DFT results

We ran r2SCAN on the neutral v_N defect (site 3 of 5) in Ga4Al2N5P (Cm, monoclinic) (calculated in a cell of 36 atoms) and found that its mean outward shift of the defect site's first shell of neighbours is 0.015 Å and its largest shift of a host atom is 0.230 Å.
When a neutral Au vacancy (14-fold site) in CaAu6Ge2 (P4/mmm) (36-atom cell) is calculated with r2SCAN, the mean outward shift of the defect site's first shell of neighbours is -0.039 Å and the largest shift of a host atom is 0.115 Å.
When the neutral Va_Se defect (site 2 of 2) in Mo3VS6Se2 (Cm, monoclinic) (calculated in a cell of 24 atoms) is calculated with r²SCAN+D3(BJ), the mean outward shift of the defect site's first shell of neighbours is -0.043 Å and the largest shift of a host atom is 0.051 Å.
We ran r2SCAN on the neutral v_Si defect (site 1 of 3) in Ti13Si3 (Pmm2, orthorhombic) (calculated in a cell of 32 atoms) and found that its mean outward shift of the defect site's first shell of neighbours is 0.032 Å and its largest shift of a host atom is 0.106 Å.
When the neutral Mg_Pt defect (site 5 of 5) in Mg3ScPt12 (P4/mmm, tetragonal) (calculated in a cell of 32 atoms) is calculated with r2SCAN, the mean outward shift of the defect site's first shell of neighbours is 0.026 Å and the largest shift of a host atom is 0.116 Å.
We ran r2SCAN on a neutral Cr vacancy in ZnB2CrO6 (R-3) (40-atom cell) and found that its mean outward shift of the defect site's first shell of neighbours is 0.222 Å and its largest shift of a host atom is 0.267 Å.
When the neutral Se_S defect (site 2 of 4) in ordered ZnS0.5Se0.25Te0.25 (P3m1, trigonal) (calculated in a cell of 48 atoms) is calculated with r2SCAN, the mean outward shift of the defect site's first shell of neighbours is 0.087 Å and the largest shift of a host atom is 0.089 Å.
When the neutral v_Rh defect in Rh3Sn7 (Im-3m, cubic) (calculated in a cell of 40 atoms) is calculated with r2SCAN, the mean outward shift of the defect site's first shell of neighbours is -0.039 Å and the largest shift of a host atom is 0.055 Å.